- clean (110) facet of W, tetraisopropoxohafnium adsorbed on a full inhibitor layer of butanethiol (bound by BuSH → C4H9* + S* + ½ H2; 2.7 per nm²), lateral cell area: 1.48 nm²: r²SCAN+rVV10 (remark: not checked against measurements) molecular ΔE_ads (negative for binding) -1.00 eV
- clean TiN(100), (2,4-dimethylpentadienyl)(ethylcyclopentadienyl)ruthenium adsorbed on a full inhibitor layer of ethanol (bound by EtOH → C2H5O* + ½ H2; 6.7 per nm²), less one molecule per cell,, lateral cell area: 1.78 nm²: optB88-vdW//r²SCAN+rVV10 (remark: not checked against measurements) molecular ΔE_ads (negative for binding) -0.91 eV
- bare Ru(0001), (1,3-cyclohexadiene)(p-cymene)ruthenium adsorbed on a full inhibitor layer of acetylacetone (enol) (bound by Hacac → C5H7O2* + ½ H2; 2.5 per nm²), 1.57 nm² cell: rev-vdW-DF2//r²SCAN+rVV10 (remark: not checked against measurements) molecular ΔE_ads (negative for binding) -0.89 eV
- amorphous SiO2 with 4.1 OH per nm², MoCl5 adsorbed on a full inhibitor layer of ethanol (bound by EtOH + OH* → C2H5O* + H2O; 3.4 per nm²), less one molecule per cell,, 1.45 nm² cell: rev-vdW-DF2//r²SCAN+rVV10 (remark: not checked against measurements; one patch of a glass that a learned potential made; the slab has a lower form) molecular ΔE_ads (negative for binding) -0.94 eV
- a-Si3N4 with an areal density of 4.3 per nm² for NH2 and 4.3 per nm² for NH, Mo(CO)6 adsorbed on a full inhibitor layer of acetic acid (bound by AcOH + NH2* → C2H3O2* + NH3; 4.3 per nm²), lateral cell area: 1.16 nm²: ωB97M-V//r²SCAN+rVV10 (remark: not checked against measurements; one patch of a glass that a learned potential made; the slab has a lower form) molecular ΔE_ads (negative for binding) -0.68 eV
- clean (110) facet of Mo, MoO2Br2 adsorbed on a full inhibitor layer of bis(dimethylamino)dimethylsilane (bound by SiMe2(NMe2)2 → SiC6H17N2* + ½ H2; 2.0 per nm²), less one molecule per cell,, lateral cell area: 1.54 nm²: r²SCAN+rVV10 (remark: not checked against measurements) molecular ΔE_ads (negative for binding) -5.97 eV
- amorphous HfO2 with 6.7 OH per nm², H2O adsorbed on a full inhibitor layer of butylphosphonic acid (bound by BuPO3H2 + OH* → PC4H10O3* + H2O; 3.3 per nm²), 1.19 nm² cell: r²SCAN+rVV10 (remark: this method missed its lab check on layers' densities and losses; includes a rearrangement of the surface; one patch of a glass that a learned potential made) molecular ΔE_ads (negative for binding) -0.88 eV
- bare amorphous Al2O3, MoO2Cl2 adsorbed on a full inhibitor layer of (dimethylamino)trimethylsilane (bound by SiMe3(NMe2) → SiC4H12N* + CH3*; 0.9 per nm²), 1.11 nm² cell: optB88-vdW//r²SCAN+rVV10 (remark: not checked against measurements; includes a rearrangement of the surface; one patch of a glass that a learned potential made) molecular ΔE_ads (negative for binding) -1.77 eV